DFT results

Calculations on adsorbed SiH2I2 on Co/Si-terminated CoSi(100) with rev-vdW-DF2 (remark: this method missed its lab check on binding energies; an adsorbate has partly split; some starts fell apart, so it may be short-lived) yield a Gibbs adsorption energy within the harmonic approximation at 200 °C and 10 Pa of -1.20 eV, a Gibbs adsorption energy within the harmonic approximation at 300 °C and 10 Pa of -0.94 eV and a Gibbs adsorption energy within the harmonic approximation at 400 °C and 10 Pa of -0.68 eV.

With optB88-vdW//rev-vdW-DF2, we obtain for adsorbed cyclo[C(CH2CH3)(SiI3)CHCHCHCH] on the Si-terminated IrSi(011) surface (axes b < a < c) (remark: the same calculation in rev-vdW-DF2 missed its lab check on binding energies) a Gibbs adsorption energy within the harmonic approximation at 200 °C and 10 Pa of -0.23 eV, a Gibbs adsorption energy within the harmonic approximation at 300 °C and 10 Pa of 0.11 eV and a Gibbs adsorption energy within the harmonic approximation at 400 °C and 10 Pa of 0.45 eV.

With rev-vdW-DF2, we obtain for MoO2F2 adsorbed on the Mo(321) surface (remark: this method missed its lab check on binding energies; some starts fell apart, so it may be short-lived) a Gibbs adsorption energy within the harmonic approximation at 200 °C and 10 Pa of -3.76 eV, a Gibbs adsorption energy within the harmonic approximation at 300 °C and 10 Pa of -3.47 eV and a Gibbs adsorption energy within the harmonic approximation at 400 °C and 10 Pa of -3.19 eV.

With r2SCAN+rVV10//rev-vdW-DF2, we obtain for adsorbed H2 on Si/Ti-terminated Ti5Si3(0001) (remark: the same calculation in rev-vdW-DF2 missed its lab check on binding energies; run without spin, with rev-vdW-DF2's change with spin added; the program warned about an electronic state) a Gibbs adsorption energy within the harmonic approximation at 200 °C and 10 Pa of 0.54 eV, a Gibbs adsorption energy within the harmonic approximation at 300 °C and 10 Pa of 0.73 eV and a Gibbs adsorption energy within the harmonic approximation at 400 °C and 10 Pa of 0.91 eV.

Calculations on Rh(acac)(CO)2 adsorbed on Rh(211) (acac: acetylacetonate) with optB88-vdW//rev-vdW-DF2 (remark: the same calculation in rev-vdW-DF2 missed its lab check on binding energies; some starts fell apart, so it may be short-lived) yield a Gibbs adsorption energy within the harmonic approximation at 200 °C and 10 Pa of -2.71 eV, a Gibbs adsorption energy within the harmonic approximation at 300 °C and 10 Pa of -2.42 eV and a Gibbs adsorption energy within the harmonic approximation at 400 °C and 10 Pa of -2.13 eV.

Calculations on CH2CHCHCH2 adsorbed on Al-terminated θ-CuAl2(001) with RPBE//rev-vdW-DF2 (remark: the same calculation in rev-vdW-DF2 missed its lab check on binding energies) yield a Gibbs adsorption energy within the harmonic approximation at 200 °C and 10 Pa of 0.50 eV, a Gibbs adsorption energy within the harmonic approximation at 300 °C and 10 Pa of 0.80 eV and a Gibbs adsorption energy within the harmonic approximation at 400 °C and 10 Pa of 1.09 eV.

With rev-vdW-DF2, we obtain for Al(CH3CH(CH2)CH3)2Cp adsorbed on the Al/Sc-terminated Al3Sc(111) surface (remark: this method missed its lab check on binding energies) a Gibbs adsorption energy within the harmonic approximation at 200 °C and 10 Pa of -0.08 eV, a Gibbs adsorption energy within the harmonic approximation at 300 °C and 10 Pa of 0.23 eV and a Gibbs adsorption energy within the harmonic approximation at 400 °C and 10 Pa of 0.54 eV.

Calculations on HCN adsorbed on W(110) with rev-vdW-DF2 (remark: this method missed its lab check on binding energies) yield a Gibbs adsorption energy within the harmonic approximation at 200 °C and 10 Pa of -2.36 eV, a Gibbs adsorption energy within the harmonic approximation at 300 °C and 10 Pa of -2.10 eV and a Gibbs adsorption energy within the harmonic approximation at 400 °C and 10 Pa of -1.84 eV.

With r2SCAN+rVV10//rev-vdW-DF2, we obtain for HCN adsorbed on Ir(211) (remark: the same calculation in rev-vdW-DF2 missed its lab check on binding energies) a Gibbs adsorption energy within the harmonic approximation at 200 °C and 10 Pa of -1.08 eV, a Gibbs adsorption energy within the harmonic approximation at 300 °C and 10 Pa of -0.84 eV and a Gibbs adsorption energy within the harmonic approximation at 400 °C and 10 Pa of -0.60 eV.

With rev-vdW-DF2, we obtain for cyclo[CH2CH2CH2CH2CH2] adsorbed on Si-terminated CoSi2(111) (remark: this method missed its lab check on binding energies) a Gibbs adsorption energy within the harmonic approximation at 200 °C and 10 Pa of 0.75 eV, a Gibbs adsorption energy within the harmonic approximation at 300 °C and 10 Pa of 0.98 eV and a Gibbs adsorption energy within the harmonic approximation at 400 °C and 10 Pa of 1.20 eV.

With rev-vdW-DF2, we obtain for adsorbed AlH3(N(CH3)3) on Al3Ta(110) with Al termination (remark: this method missed its lab check on binding energies) a Gibbs adsorption energy within the harmonic approximation at 200 °C and 10 Pa of -0.25 eV, a Gibbs adsorption energy within the harmonic approximation at 300 °C and 10 Pa of 0.03 eV and a Gibbs adsorption energy within the harmonic approximation at 400 °C and 10 Pa of 0.30 eV.

With optB88-vdW//rev-vdW-DF2, we obtain for SiCl2(ads) on TiSi(210) (Si-term., b < c < a) (remark: the same calculation in rev-vdW-DF2 missed its lab check on binding energies) a Gibbs adsorption energy within the harmonic approximation at 200 °C and 10 Pa of -1.10 eV, a Gibbs adsorption energy within the harmonic approximation at 300 °C and 10 Pa of -0.84 eV and a Gibbs adsorption energy within the harmonic approximation at 400 °C and 10 Pa of -0.58 eV.

With rev-vdW-DF2, we obtain for SiBrCl3 adsorbed on Si/Ti-terminated C54-TiSi2(131) (axes a < b < c) (remark: this method missed its lab check on binding energies) a Gibbs adsorption energy within the harmonic approximation at 200 °C and 10 Pa of 0.30 eV, a Gibbs adsorption energy within the harmonic approximation at 300 °C and 10 Pa of 0.55 eV and a Gibbs adsorption energy within the harmonic approximation at 400 °C and 10 Pa of 0.79 eV.

With optB88-vdW//rev-vdW-DF2, we obtain for adsorbed CH3N(CH3)CH2C(CH3)O on Ni/Si-terminated NiSi(111) (remark: the same calculation in rev-vdW-DF2 missed its lab check on binding energies) a Gibbs adsorption energy within the harmonic approximation at 200 °C and 10 Pa of -1.10 eV, a Gibbs adsorption energy within the harmonic approximation at 300 °C and 10 Pa of -0.76 eV and a Gibbs adsorption energy within the harmonic approximation at 400 °C and 10 Pa of -0.42 eV.

Calculations on atomic Zn adsorbed on Co(0001) with optB88-vdW//rev-vdW-DF2 (remark: the same calculation in rev-vdW-DF2 missed its lab check on binding energies) yield a Gibbs adsorption energy within the harmonic approximation at 200 °C and 10 Pa of -0.42 eV, a Gibbs adsorption energy within the harmonic approximation at 300 °C and 10 Pa of -0.22 eV and a Gibbs adsorption energy within the harmonic approximation at 400 °C and 10 Pa of -0.03 eV.

Calculations on Al(CH3)3 adsorbed on Al-terminated γ-TiAl(110) with rev-vdW-DF2 (remark: this method missed its lab check on binding energies; some starts fell apart, so it may be short-lived) yield a Gibbs adsorption energy within the harmonic approximation at 200 °C and 10 Pa of 0.38 eV, a Gibbs adsorption energy within the harmonic approximation at 300 °C and 10 Pa of 0.66 eV and a Gibbs adsorption energy within the harmonic approximation at 400 °C and 10 Pa of 0.93 eV.